Simulation summary

CuAgIn2S4 (space group P-4m2), neutral Ag vacancy, 32-atom cell, from the pure elements by GGA-PBEsol => formation energy 0.59 eV
orthorhombic Ti$_{2}$SiGeO$_{8}$ (space group Immm), neutral O vacancy (V$_\text{O}$) (next to 1 Ge, 1 Si and 1 Ti), 36-atom supercell, elemental reference states by GGA-PBEsol => formation energy 4.43 eV
monoclinic ordered In$_{0.5}$Al$_{0.5}$N (space group Cm), neutral In vacancy (V$_\text{In}$) (site 1 of 3), 36-atom supercell, elemental reference states by PBE+D3(BJ) (remark: doubtful: it includes the strain energy of another functional's geometry) => formation energy 5.71 eV
tetragonal Al$_{2}$CuCo (space group P4/mmm), neutral Al vacancy (V$_\text{Al}$), 32-atom supercell, elemental reference states by r²SCAN (remark: doubtful: it includes the strain energy of another functional's geometry) => formation energy 2.97 eV
hexagonal NbZrN$_{2}$ (space group P$\bar{6}$m2), neutral Zr vacancy (V$_\text{Zr}$), 36-atom supercell, elemental reference states by r²SCAN => formation energy 1.78 eV
hexagonal GaTi$_{2}$As$_{3}$ (space group P$\bar{6}$m2), neutral As vacancy (V$_\text{As}$) (6-fold site), 24-atom supercell, elemental reference states by GGA-PBE => formation energy 3.23 eV
hexagonal WTaS$_{2}$Se$_{2}$ (space group P$\bar{6}$m2), neutral Se vacancy (V$_\text{Se}$), 24-atom supercell, elemental reference states by GGA-PBE (remark: doubtful: it includes the strain energy of another functional's geometry) => formation energy 2.88 eV
MgCdZn4O6 (space group P1), neutral Zn vacancy (site 2 of 4), 24-atom cell, from the pure elements by SevenNet-0+D3(BJ) (machine-learned potential) => formation energy 5.71 eV
trigonal ordered PbGe$_{2.5}$Si$_{2.5}$ (space group P3m1), neutral Si vacancy (V$_\text{Si}$) (site 3 of 5), 36-atom supercell, elemental reference states by PET-MAD-S 1.6 (machine-learned potential) => formation energy 3.48 eV
rhombohedral NbCrC$_{2}$ (space group R$\bar{3}$m), neutral O interstitial (O$_\text{i}$), 28-atom supercell, elemental reference states by GGA-PBE => formation energy 3.00 eV
spinel Mg$_{2}$SiO$_{4}$, neutral Mg antisite on the Si site (Mg$_\text{Si}$), 56-atom supercell, elemental reference states by PET-OMat-S (machine-learned potential) => formation energy 5.94 eV
ScAlN2 (space group P4/mmm), neutral Al vacancy, 32-atom cell, from the pure elements by r²SCAN => formation energy 6.71 eV